Formula, Symmetry, System, Method, Remark, Result
As-vacancy defect near the interface between HfO2 and GaAs(110), -, "0.9 Å deep in GaAs, measured from interface 1 (upper (110) face of GaAs against HfO2), 3 Ga + 1 Hf neighbours", DFT (r2SCAN), one site in one model; includes a wider rearrangement of the stack; not converged with the cell's size; the same calculation in HSE06 missed its lab check, "E_t − E_v (+1/-1), GaAs 0.39 eV"
"V_O defect in amorphous In-Sb oxide, In/Sb = 5/1", -, "mean over sites, Fermi level at the conduction band minimum, against ½O2", HSE06 (relaxed in HSE06), a learned potential made the glass; not checked against measurements, "E_form, charge state +2 2.41 eV"
diffusion of the interstitial B along the (211) twin boundary in C11b MoSi2, -, -, DFT (PBEsol), not checked against measurements; some host atoms leave their sites in the lowest form, defect segregation energy with respect to bulk MoSi2 (negative = bound) -1.05 eV
the reaction SiH3CH3* → SiH2CH3* + H* on Si-terminated C54-TiSi2(111) precovered with 3.7 N(CH3)2 per nm², -, 1.36 nm² cell, rev-vdW-DF2, "this method missed its lab check on clean surfaces' barriers; the barrier may be too high, as the path starts above the reactants' lowest state; the layer rearranges into a higher form than its reference, and a lower one may exist", forward activation barrier from the adsorbed reactant 0.73 eV; reverse reaction barrier with respect to separately adsorbed products 0.90 eV; transition-state energy referenced to the vapour-phase reactant 0.43 eV
3C-SiC, F-43m, "Zn_Si, spin state with total moment 2 μB for defect charge 0 and 1 μB for defect charge -1", DFT (r2SCAN), -, mass-weighted structural difference ΔQ = (Σ m_i ΔR_i²)^½ between charge states 0 and -1 1.37 amu^½ Å; largest shift in atomic position between the relaxed 0 and -1 charge states 0.13 Å
a Ga vacancy near the interface of SiO2 on the polar faces of GaN, -, "3.3 Å into the GaN from interface 1, the Ga face, (0001), of GaN against SiO2, at a site bonded to 4 N", DFT (r2SCAN), one site in one model; the defect moves or rebonds away from this site; the same calculation in HSE06 missed its lab check, "E_t − E_v (+3/+2), GaN 0.37 eV; E_t − E_v (+2/0), GaN 0.07 eV"
bare rutile TiO2(110), -, "reaction TiCl4 → TiCl3* + Cl* (dissociative adsorption), 1.15 nm² cell", r²SCAN+rVV10, sensitive to the slab's thickness, "Ti–O distance for the bond formed in the reaction, in the product 1.77 Å; Cl–Ti distance for the bond formed in the reaction, in the product 2.23 Å"
clean (0001) surface of Ru, -, "reaction CoCp2 → Co(C5H5)* + C5H5* (dissociative adsorption), slab model with a 1.01 nm² lateral cell", r²SCAN+rVV10, the saddle may be that of another motion, "length of the shortest of 5 scissile Co–C bonds in the TS geometry 2.07 Å; TS bond length r(Co–C), longest of 5 bonds broken in the reaction 3.70 Å; ν_i(TS), lower bound 42 cm-1"
adlayer of NO on the Al-terminated (110) facet of ZrAl3 in the D0₂₃ structure, -, slab area 1.47 × 10⁻¹⁴ cm² per cell, r²SCAN+rVV10//rev-vdW-DF2, "not checked against measurements; at best metastable in rev-vdW-DF2; may be too high, as it was run without spin", "average E_ads at 0.7 adsorbates/nm², negative for exothermic adsorption -3.19 eV; average E_ads at 2.7 adsorbates/nm², negative for exothermic adsorption -3.03 eV"
HfO2, Pca21, "N_O–H_i, charge +1, spin 1/2, on the O site with 3 Hf at a mean 2.10 Å, about C1 symmetry, nucleus: O with 3 Hf at 2.08 to 2.18 Å, 1 H at 2.31 Å and 1 N at 2.37 Å, 2.37 Å from the atom with the most spin", DD-PBE0 on HSE06 geometries, this charge is never the stable one; the electron may be partly the host's own, a_iso(¹⁷O) -44.2 MHz; anisotropic part b of the ¹⁷O hyperfine interaction (A∥ = a_iso + 2b) -36.6 MHz; ¹⁷O nuclear quadrupole coupling e²Qq/h -2.21 MHz; atomic spin population (Voronoi partitioning) 0.220 electrons
C, Fd-3m, "Al_C–Va_C, spin state with total moment 1 μB for defect charge -2 and 0 μB for defect charge -3", DFT (r2SCAN), an unsure charge correction, mass-weighted structural difference ΔQ = (Σ m_i ΔR_i²)^½ between charge states -2 and -3 0.17 amu^½ Å; largest shift in atomic position between the relaxed -2 and -3 charge states 0.01 Å
AlF3 adsorbed on Al-terminated NiAl(100), -, -, optB88-vdW//rev-vdW-DF2, the same calculation in rev-vdW-DF2 missed its lab check, "adsorption energy E_ads (negative = bound) -2.79 eV; reaction energy of formation from solid aluminum, gaseous HF and gaseous H2 -6.86 eV"
amorphous indium gallium zinc oxide with an atomic ratio of In:Ga:Zn = 10:1:1, -, "O atom (bonded to 3 In and 1 Zn at 2.01 to 2.34 Å), pristine, quenched model 5", LAK on r²SCAN geometries, such values missed their lab check; a learned potential made the glass, ¹⁷O quadrupolar coupling constant C_Q 2.51 MHz
BN, F-43m, "Mg_B–Si_B, q = 0, point group C1, approximately Cs", DFT (r2SCAN), -, mean separation of the defect's silicon atom from 4 neighbouring nitrogen atoms 1.672 Å; total spin magnetic moment 0 Bohr magnetons
a-In-Sn-O (In:Sn = 5:1) containing an H_i defect, -, "-1 charge state, H–In bond lengths 1.78 Å and 1.98 Å, shortest H···O distance 2.38 Å", DFT (r2SCAN), a learned potential made the glass; this method's wavenumbers just missed their lab check, wavenumber of the stiffest harmonic H mode 1589 cm-1; Q_B(H) -0.41 e
NF3 adsorption complex on clean Al(111), -, "coverage 0.91 per nm², reacted: split into N (on Al) and 3 × F (on Al), 3 F-N bonds opened", vdW-DF2, the same calculation in r2SCAN+rVV10 missed its lab check; the product may have another structure in this method; other products may be lower, reactive adsorption energy relative to the gas-phase molecule (negative = exothermic) -14.98 eV